DFT results

At the optB86b-vdW level, C1 Mo1 Ru1 V1 (P-3m1) shows a calculated band-gap energy of 0.00 eV.

At the HSE06 level, Br4 Cl4 Cs3 Fr1 (Amm2) shows a volume per atom of 44.8 Å^3/atom.